Computed values

crystal & space group & case & method & mean in-plane stress (negative in compression) [GPa] \\
\hline
Ba2Zn4Bi3P & C222 & +1.5% biaxial strain in the (001) plane & DFT-r2SCAN & 1.346 \\